{"compound": "D019 WCo3", "space_group": "P63/mmc", "method": "optB88-vdW", "density of states within about 0.4 eV of the Fermi level [states/eV per atom]": 0.832, "spin polarisation near the Fermi level [%]": -4.32, "largest spin moment on one atom [μB]": 0.305}
{"compound": "Hf9TiIn2", "space_group": "P4/mmm, No. 123", "system": "H(i)^×, supercell size: 24 atoms, reference: pure elements", "method": "SevenNet-l3i5 (machine-learned potential)", "formation energy [eV]": -0.78}
{"compound": "AlVO4", "space_group": "P2/c, No. 13", "system": "Ge(Al), sublattice concentration 1/4", "method": "hybrid DFT (HSE06)", "calculated widest gap near the Fermi level [eV]": 2.263, "calculated gap between filled and empty levels [eV]": 2.263, "net spin moment of the cell [μB]": 1, "largest spin moment on one atom [μB]": 0.828}
{"compound": "Ti3Ge", "space_group": "Cmcm", "system": "(100) surface, 9.0 Å film", "method": "WC", "work function [eV]": 3.30}
{"compound": "V5RuFe4", "space_group": "P4/mmm, No. 123", "method": "BLYP", "density of states within about 0.2 eV of the Fermi level [states/eV per atom]": 1.230, "spin polarisation near the Fermi level [%]": 48.33, "largest spin moment on one atom [μB]": 1.155}
{"compound": "LaScNi2Sn2", "space_group": "P-3m1", "method": "WC", "density of states within about 0.4 eV of the Fermi level [states/eV per atom]": 0.636}
{"compound": "FeSi-type OsSi", "space_group": "P213, No. 198", "method": "hybrid DFT (HSE06)", "remark": "doubtful: two programs disagree under PBEsol", "electron effective mass [m_e]": 1.58}
{"compound": "ZrCl", "space_group": "P-3m1, No. 164", "system": "freestanding sheet, layer number N = 1", "method": "rVV10", "density of states within about 0.2 eV of the Fermi level [states/eV per atom]": 0.568}
{"compound": "Cu4In3AlO8", "space_group": "C2/m, No. 12", "system": "V(In)^× (site 1 of 2), 32-atom supercell", "method": "PBEsol+DMFT", "largest lasting moment of a d shell in the paramagnet [μB]": 0.006, "largest instantaneous moment of a d shell [μB]": 0.322}
{"compound": "CdHgIn8Sb8Se2", "space_group": "Cm, No. 8", "method": "hybrid DFT (HSE06)", "calculated band gap [eV]": 0.24}
{"compound": "InGaSe2", "space_group": "P3m1, No. 156", "system": "freestanding sheet, 2 monolayers", "method": "rev-vdW-DF2", "electron effective mass [m_e]": 0.14}
{"compound": "GaAlSSe2", "space_group": "Cc", "system": "neutral Se vacancy (next to 2 Al and 1 Ga), 30-atom cell", "method": "DFT (r2SCAN)", "calculated widest gap near the Fermi level [eV]": 2.337, "calculated gap between filled and empty levels [eV]": 2.337}